Calculated properties

F-43m CuBr(110) on P-4m2 AlGaAs2(112) [zincblende (110)], fit 2
functional: r2SCAN+rVV10 with HSE06 band edges
remark: not checked against measurements
valence offset (film less substrate): -0.49 eV
conduction offset (film less substrate): -0.05 eV

zinc-blende AlSb (111)A/cubic InP (111)B, lattice match 4
functional: HSE
remark: not checked against measurements
valence offset (film less substrate): 0.85 eV
conduction offset (film less substrate): 1.02 eV

cubic Si (110)/half-Heusler HoNiSb (110)
functional: r2SCAN+rVV10 with HSE06 band edges
remark: 4f levels left out
valence offset (film less substrate): -0.30 eV
conduction offset (film less substrate): 0.40 eV

orthorhombic Ba2PdF6 (100)/emplectite BiCuS2 (001)
functional: r2SCAN+rVV10 with HSE06 band edges
valence offset (film less substrate): -1.65 eV
conduction offset (film less substrate): 1.17 eV

tetragonal ZnSnAs2 (100)/cubic InAs (100), lattice match 3
functional: r2SCAN+rVV10
remark: not checked against measurements
valence offset (film less substrate): 0.21 eV
conduction offset (film less substrate): 0.46 eV

cubic HfO2 (111)/trigonal CaMg2Sb2 (0001)
functional: r2SCAN+rVV10 with HSE06 band edges
valence offset (film less substrate): -3.82 eV
conduction offset (film less substrate): 0.44 eV

chalcopyrite ZnSnSb2 (101)/TiO2 (110) (P42/mnm)
functional: r2SCAN+rVV10 with HSE06 band edges
valence offset (film less substrate): 2.98 eV
conduction offset (film less substrate): -0.03 eV

wurtz-stannite Cu2HgSiSe4 (010)/anti-Ruddlesden-Popper Ca4P2O (101)
functional: r2SCAN+rVV10 with HSE06 band edges
valence offset (film less substrate): -0.35 eV
conduction offset (film less substrate): -1.35 eV

cubic InSb (110)/tetragonal Si3Ge (112) [diamond structure (110)]
functional: r2SCAN+rVV10 with HSE06 band edges
valence offset (film less substrate): 0.11 eV
conduction offset (film less substrate): -0.62 eV

Pmc21 ScAlN2(110) [wurtzite (10-10)] on P42/mnm CoF2(110)
functional: r2SCAN+rVV10 with HSE06 band edges
valence offset (film less substrate): 1.55 eV
conduction offset (film less substrate): 0.79 eV

tetragonal AlInAs2 (112) [zincblende (110)]/cubic TlBr (110)
functional: r2SCAN+rVV10 with HSE06 band edges
valence offset (film less substrate): 1.73 eV
conduction offset (film less substrate): 1.28 eV

orthorhombic ZnGeN2 (010)/cubic HfO2 (110)
functional: r2SCAN+rVV10 with HSE06 band edges
valence offset (film less substrate): 1.63 eV
conduction offset (film less substrate): -0.54 eV

tetragonal Ba2SnO4 (001)/cubic MgSe (100)
functional: r2SCAN+rVV10 with HSE06 band edges
valence offset (film less substrate): -1.89 eV
conduction offset (film less substrate): 0.00 eV

tetragonal CuInS2 (110)/cubic Ge (110)
functional: r2SCAN+rVV10
remark: not checked against measurements
valence offset (film less substrate): -0.58 eV
conduction offset (film less substrate): -0.59 eV

cubic InP (110)/tetragonal AlGaAs2 (100) [zincblende (110)]
functional: r2SCAN+rVV10 with dielectric-dependent hybrid r2SCAN band edges
remark: not checked against measurements
valence offset (film less substrate): -0.12 eV
conduction offset (film less substrate): -0.44 eV

P212121 BaSiO3(001) on P-4m2 AlInP2(001) [zincblende (100)]
functional: r2SCAN+rVV10 with HSE06 band edges
valence offset (film less substrate): -3.02 eV
conduction offset (film less substrate): 1.26 eV

tetragonal Na2HgO2 (001)/chalcopyrite AgInTe2 (001)
functional: r2SCAN+rVV10 with HSE06 band edges
valence offset (film less substrate): 0.32 eV
conduction offset (film less substrate): 2.31 eV

Pmn21 Cu2HgSiS4(010) on I-42m Ag2ZnSnS4(110)
functional: r2SCAN+rVV10 with HSE06 band edges
valence offset (film less substrate): 0.31 eV
conduction offset (film less substrate): 0.62 eV

triclinic In4Sn3O12 (100)/cubic ZnS (110)
functional: r2SCAN+rVV10 with HSE06 band edges
valence offset (film less substrate): -1.78 eV
conduction offset (film less substrate): -2.41 eV

chalcopyrite AgGaTe2 (110)/cubic InAs (110)
functional: r2SCAN+rVV10 with dielectric-dependent hybrid r2SCAN band edges
remark: not checked against measurements
valence offset (film less substrate): 0.03 eV
conduction offset (film less substrate): 0.90 eV

cubic BeS (111)B/cubic BAs (111)A, lattice match 2
functional: HSE
remark: not checked against measurements
valence offset (film less substrate): -2.93 eV
conduction offset (film less substrate): -0.61 eV

I41/a CaZnF4(001) on Fm-3m BaS(100)
functional: r2SCAN+rVV10 with HSE06 band edges
valence offset (film less substrate): -5.07 eV
conduction offset (film less substrate): -0.32 eV

cubic PbSe (111)/rhombohedral InGaZnO4 (11-20)
functional: r2SCAN+rVV10 with HSE06 band edges
valence offset (film less substrate): 2.39 eV

tetragonal CuInS2 (103)/tetragonal CuGaS2 (103)
functional: r2SCAN+rVV10
remark: not checked against measurements
valence offset (film less substrate): 0.05 eV
conduction offset (film less substrate): -0.89 eV

I-42d ZnSnP2(100) on F-43m AlP(100), fit 2
functional: HSE
remark: not checked against measurements
valence offset (film less substrate): 0.69 eV
conduction offset (film less substrate): 0.15 eV

monoclinic Ta2O5 (100)/hexagonal MoSe2 (0001)
functional: r2SCAN+rVV10 with HSE06 band edges
valence offset (film less substrate): -2.95 eV
conduction offset (film less substrate): 0.33 eV

tetragonal GeO2 (100)/tetragonal Ba2ZrO4 (001)
functional: r2SCAN+rVV10 with HSE06 band edges
valence offset (film less substrate): -2.86 eV
conduction offset (film less substrate): -3.72 eV

cubic SrS (100)/monoclinic MgWO4 (010)
functional: r2SCAN+rVV10 with HSE06 band edges
valence offset (film less substrate): 2.66 eV
conduction offset (film less substrate): 1.27 eV

monoclinic SrNb2O6 (011)/wolframite InNbO4 (11-1)
functional: r2SCAN+rVV10 with HSE06 band edges
valence offset (film less substrate): 0.58 eV
conduction offset (film less substrate): 0.22 eV

Fm-3m Ba2MgWO6(111) on P42/m La2Pd2O5(110)
functional: r2SCAN+rVV10 with HSE06 band edges
valence offset (film less substrate): -0.49 eV
conduction offset (film less substrate): 0.94 eV

P4/nmm BaZrN2(001) on P-3m1 PtS2(0001)
functional: r2SCAN+rVV10 with HSE06 band edges
valence offset (film less substrate): 0.45 eV
conduction offset (film less substrate): 1.23 eV

MoSi2-type OsAl2 (001)/cubic La2O3 (110)
functional: r2SCAN+rVV10 with HSE06 band edges
valence offset (film less substrate): 3.45 eV
conduction offset (film less substrate): -0.43 eV